Computed values

Compound	Space group	Functional	E_f [eV/atom]
Mg2Cd2TeSe3	Pm	PET-OMAD-S (machine-learned potential)	-0.81
low-temperature orthorhombic La2NiO4	-	DFT-PBEsol	-2.72